| compound | symmetry | case | theory | remark | result |
|---|---|---|---|---|---|
| MgSn2 | C2/c | - | HSE06 hybrid DFT | - | mean density of states in a window of roughly ±0.2 eV centred on E_F 0.394 states/eV per atom |
| SrMgZn2 | Amm2, No. 38 | - | HSEsol | - | mean density of states in a window of roughly ±0.2 eV centred on E_F 0.419 states/eV per atom; Fermi-surface average of v_F 6.912 10⁵ m/s |
| CuAl7 | P4/mmm, No. 123 | on the lattice of AgAl7 | AM05 | doubtful | mean density of states in a window of roughly ±0.2 eV centred on E_F 0.372 states/eV per atom |
| Ca2Au2AsSb | P3m1, No. 156 | - | OFR2 | - | mean density of states in a window of roughly ±0.2 eV centred on E_F 0.066 states/eV per atom |
| Ni4InSb | C2/m, No. 12 | - | r²SCAN+rVV10 | - | mean density of states in a window of roughly ±0.2 eV centred on E_F 0.596 states/eV per atom |
| Ta4W2Ti3 | P-3m1, No. 164 | - | DFT (PBEsol) | - | mean density of states in a window of roughly ±0.2 eV centred on E_F 1.434 states/eV per atom; modulus of rigidity (Hill average) 59.64 GPa; E_Hill 162.5 GPa; elastic modulus C11 276.0 GPa; elastic modulus C12 152.4 GPa; elastic modulus C13 158.2 GPa |
| WRuCo2 | I-4m2, No. 119 | - | HSE06 hybrid DFT | - | mean density of states in a window of roughly ±0.2 eV centred on E_F 0.323 states/eV per atom; degree of spin polarisation around E_F -22.54 %; maximum local spin moment 2.061 Bohr magnetons |
| epsilon-Co3N | - | -0.75% biaxial strain in the (11-20) plane | AM05 | - | mean density of states in a window of roughly ±0.2 eV centred on E_F 1.219 states/eV per atom; degree of spin polarisation around E_F -42.02 %; maximum local spin moment 0.832 Bohr magnetons |
| Ti2SSeTe2 | P3m1, No. 156 | - | r2SCAN meta-GGA | - | mean density of states in a window of roughly ±0.2 eV centred on E_F 0.600 states/eV per atom |
| LaCoAl5 | P4/mmm, No. 123 | at 3 GPa | r²SCAN+rVV10 | - | mean density of states in a window of roughly ±0.2 eV centred on E_F 0.250 states/eV per atom |
| BaSb2O6 | P4/mmm | - | LAK | - | mean density of states in a window of roughly ±0.2 eV centred on E_F 0.153 states/eV per atom |
| MoPt2 | Immm | -3% uniaxial strain along [010], other dimensions held | HSE06 hybrid DFT | - | mean density of states in a window of roughly ±0.2 eV centred on E_F 0.459 states/eV per atom; Fermi-surface average of v_F 6.612 10⁵ m/s; strain energy 20.88 meV/atom; stress along the uniaxial loading direction (positive for tension) -15.56 GPa |
| Ta2Zr2CN | P3m1, No. 156 | - | HSE06 hybrid DFT | - | mean density of states in a window of roughly ±0.2 eV centred on E_F 0.466 states/eV per atom |
| CuTl2PSe2 | I-4m2, No. 119 | - | r²SCAN+D3(BJ)-ATM | - | mean density of states in a window of roughly ±0.2 eV centred on E_F 0.074 states/eV per atom |
| AgCuAl3 | I4mm | - | r2SCAN meta-GGA | - | mean density of states in a window of roughly ±0.2 eV centred on E_F 0.320 states/eV per atom |
| Sr2Ir3Au | R-3m, No. 166 | - | vdW-DF-cx | - | mean density of states in a window of roughly ±0.2 eV centred on E_F 0.951 states/eV per atom |